- Li3Ge4Br11 [C2/m]: r²SCAN+D4 density 3.97 g cm⁻³, energy relative to the most stable decomposition products 20 meV atom⁻¹